Crystal	Space group	System	Method	Remark	Result
SnIn2GeN4	I-42m	-	HSE06 hybrid DFT	-	density of states N(E) averaged over approximately EF ± 0.2 eV 0.057 states/eV per atom
Ni3Se4O2	R3	-	r²SCAN+rVV10	-	volume 16.5 A^3/atom
ZrSnSSe3	P3m1	at 2 GPa	HSE06+D3	-	volume 23.8 A^3/atom
Mg2Si3GeO10	P-1	-	DD-r²SCANH	-	calculated smallest direct gap 8.694 eV
Sc3Ni2Zn	P4/mmm	+1.2% (100) biaxial strain	r²SCAN-L	-	density of states N(E) averaged over approximately EF ± 0.2 eV 0.686 states/eV per atom; ΔE vs. the undeformed cell 1.962 meV atom⁻¹; average in-plane stress (σxx + σyy)/2 (tensile > 0) 1.836 GPa
Pd2NiGe4	R-3m	-	HSE12s+SOC	-	calculated electronic band gap 0.00 eV
GaAsS4	I-4	-	r2SCAN meta-GGA	-	ρ_calc 3.129 g/cm³; mean NN distance 2.198 angstrom; a-axis lattice constant 5.653 angstrom; c lattice constant 9.062 angstrom
Mg2RuInGa2	C2/m	-	HSE06 hybrid DFT	doubtful: the cell and its end members may not have kept one structure	enthalpy of mixing ΔH_mix from the R-3m end members Mg2RuGa3 and Mg2RuIn3 20.98 meV atom⁻¹
WCo2Ni	I4/mmm	-	SevenNet-0 (machine-learned potential)	-	C44 120.0 GPa; ν_VRH 0.366; vL (polycrystal) 5.148 km s⁻¹; transverse acoustic velocity vT in polycrystalline form 2.367 km s⁻¹; θD from the mean sound velocity 348.3 K
MnFeSn2	Fm-3m	-	r2SCAN meta-GGA	-	formation enthalpy 0.36 eV per atom
TaWS3Se	P3m1	-	rVV10	-	volume 20.0 A^3/atom
Al4AsN3	P3m1	-	PET-OMat-S (machine-learned potential)	-	volume 13.5 A^3/atom